First-principles data

FeSbTe (space group P2_1/c, No. 14) by r2SCAN -> F_vib(50 K) 30 meV/atom, F_vib(100 K) 26 meV/atom, F_vib(200 K) 7 meV/atom, F_vib(298 K) -23 meV/atom, F_vib(600 K) -158 meV/atom, F_vib(1000 K) -397 meV/atom
CoMnO6Te (space group P4_2nm, No. 102) by r2SCAN+U -> F_vib(50 K) 74 meV/atom, F_vib(100 K) 74 meV/atom, F_vib(200 K) 68 meV/atom, F_vib(298 K) 55 meV/atom, F_vib(600 K) -19 meV/atom, F_vib(1000 K) -171 meV/atom
Co2O3Te (space group C2/c, No. 15) by r2SCAN+U -> F_vib(50 K) 54 meV/atom, F_vib(100 K) 51 meV/atom, F_vib(200 K) 38 meV/atom, F_vib(298 K) 16 meV/atom, F_vib(600 K) -88 meV/atom, F_vib(1000 K) -284 meV/atom
BaCl4Zn (space group Pbcn, No. 60) by r2SCAN+rVV10 -> F_vib(50 K) 26 meV/atom, F_vib(100 K) 20 meV/atom, F_vib(200 K) -5 meV/atom, F_vib(298 K) -41 meV/atom, F_vib(600 K) -193 meV/atom, F_vib(1000 K) -456 meV/atom
monoclinic LaO4P by r2SCAN -> F_vib(50 K) 85 meV/atom, F_vib(100 K) 84 meV/atom, F_vib(200 K) 75 meV/atom, F_vib(298 K) 59 meV/atom, F_vib(600 K) -21 meV/atom, F_vib(1000 K) -180 meV/atom
BaIrSbO6 (space group P312) by r2SCAN -> F_vib(50 K) 65 meV/atom, F_vib(100 K) 62 meV/atom, F_vib(200 K) 51 meV/atom, F_vib(298 K) 32 meV/atom, F_vib(600 K) -61 meV/atom, F_vib(1000 K) -240 meV/atom
Ba2N4TiZr (space group P4mm, No. 99) by r2SCAN -> F_vib(50 K) 57 meV/atom, F_vib(100 K) 54 meV/atom, F_vib(200 K) 42 meV/atom, F_vib(298 K) 20 meV/atom, F_vib(600 K) -82 meV/atom, F_vib(1000 K) -273 meV/atom
O8Pt3Zn (space group R-3m, No. 166) by r2SCAN+rVV10 -> F_vib(50 K) 71 meV/atom, F_vib(100 K) 70 meV/atom, F_vib(200 K) 61 meV/atom, F_vib(298 K) 45 meV/atom, F_vib(600 K) -37 meV/atom, F_vib(1000 K) -200 meV/atom
SmZnPO (space group R-3m) by r2SCAN -> F_vib(50 K) 44 meV/atom, F_vib(100 K) 41 meV/atom, F_vib(200 K) 26 meV/atom, F_vib(298 K) 3 meV/atom, F_vib(600 K) -111 meV/atom, F_vib(1000 K) -320 meV/atom
MgN6Si2Sr4 (space group Fddd, No. 70) by r2SCAN -> F_vib(50 K) 68 meV/atom, F_vib(100 K) 66 meV/atom, F_vib(200 K) 56 meV/atom, F_vib(298 K) 38 meV/atom, F_vib(600 K) -52 meV/atom, F_vib(1000 K) -227 meV/atom
Dy3S2Cl5 (space group Pnma) by r2SCAN -> F_vib(50 K) 30 meV/atom, F_vib(100 K) 26 meV/atom, F_vib(200 K) 5 meV/atom, F_vib(298 K) -26 meV/atom, F_vib(600 K) -164 meV/atom, F_vib(1000 K) -407 meV/atom
3R-WS2 (space group R3m) by r2SCAN+rVV10 -> F_vib(50 K) 53 meV/atom, F_vib(100 K) 51 meV/atom, F_vib(200 K) 41 meV/atom, F_vib(298 K) 22 meV/atom, F_vib(600 K) -75 meV/atom, F_vib(1000 K) -261 meV/atom
B12H12K2 (space group Fm-3, No. 202) by r2SCAN -> F_vib(50 K) 182 meV/atom, F_vib(100 K) 180 meV/atom, F_vib(200 K) 175 meV/atom, F_vib(298 K) 168 meV/atom, F_vib(600 K) 124 meV/atom, F_vib(1000 K) 27 meV/atom
half-Heusler MnPtSn (space group F-43m) by r2SCAN -> F_vib(50 K) 24 meV/atom, F_vib(100 K) 19 meV/atom, F_vib(200 K) -4 meV/atom, F_vib(298 K) -39 meV/atom, F_vib(600 K) -189 meV/atom, F_vib(1000 K) -447 meV/atom
half-Heusler RhSbTi (space group F-43m, No. 216) by r2SCAN -> F_vib(50 K) 34 meV/atom, F_vib(100 K) 31 meV/atom, F_vib(200 K) 15 meV/atom, F_vib(298 K) -11 meV/atom, F_vib(600 K) -135 meV/atom, F_vib(1000 K) -359 meV/atom
Mg4STe3 (space group Pmm2, No. 25) by r2SCAN+rVV10 -> F_vib(50 K) 32 meV/atom, F_vib(100 K) 27 meV/atom, F_vib(200 K) 7 meV/atom, F_vib(298 K) -24 meV/atom, F_vib(600 K) -162 meV/atom, F_vib(1000 K) -404 meV/atom